Simulation summary

MoO2Br2 adsorbed on Mo(110) / RPBE//rev-vdW-DF2 (remark: the same calculation in rev-vdW-DF2 missed its lab check on binding energies) / harmonic free energy of adsorption at 10 Pa (200 °C) -1.87 eV / harmonic free energy of adsorption at 10 Pa (300 °C) -1.58 eV / harmonic free energy of adsorption at 10 Pa (400 °C) -1.29 eV
MoCl5 adsorbed on Si-terminated tetragonal MoSi2(112) / optB88-vdW//rev-vdW-DF2 (remark: the same calculation in rev-vdW-DF2 missed its lab check on binding energies; some starts fell apart, so it may be short-lived) / harmonic free energy of adsorption at 10 Pa (200 °C) -1.98 eV / harmonic free energy of adsorption at 10 Pa (300 °C) -1.69 eV / harmonic free energy of adsorption at 10 Pa (400 °C) -1.41 eV
SiCl₃N(CH₃)₂(ads) on the mixed Si–Ti termination of C54-TiSi₂(131) (unit cell edges a < b < c) / optB88-vdW//rev-vdW-DF2 (remark: the same calculation in rev-vdW-DF2 missed its lab check on binding energies) / harmonic free energy of adsorption at 10 Pa (200 °C) 0.14 eV / harmonic free energy of adsorption at 10 Pa (300 °C) 0.43 eV / harmonic free energy of adsorption at 10 Pa (400 °C) 0.72 eV
Ru(CH2CHCH2)2(cod) adsorbed on Ru(0001), cod: 1,5-cyclooctadiene / r2SCAN+rVV10//rev-vdW-DF2 (remark: the same calculation in rev-vdW-DF2 missed its lab check on binding energies) / harmonic free energy of adsorption at 10 Pa (200 °C) -0.62 eV / harmonic free energy of adsorption at 10 Pa (300 °C) -0.35 eV / harmonic free energy of adsorption at 10 Pa (400 °C) -0.08 eV
WF₆ adsorbed on the W(110) surface / optB88-vdW//rev-vdW-DF2 (remark: the same calculation in rev-vdW-DF2 missed its lab check on binding energies; an adsorbed state has a lower form, perhaps behind a barrier; some starts fell apart, so it may be short-lived) / harmonic free energy of adsorption at 10 Pa (200 °C) -0.18 eV / harmonic free energy of adsorption at 10 Pa (300 °C) 0.05 eV / harmonic free energy of adsorption at 10 Pa (400 °C) 0.28 eV
CH₂CO adsorbed on the Rh(111) surface / optB88-vdW//rev-vdW-DF2 (remark: the same calculation in rev-vdW-DF2 missed its lab check on binding energies) / harmonic free energy of adsorption at 10 Pa (200 °C) -0.36 eV / harmonic free energy of adsorption at 10 Pa (300 °C) -0.09 eV / harmonic free energy of adsorption at 10 Pa (400 °C) 0.18 eV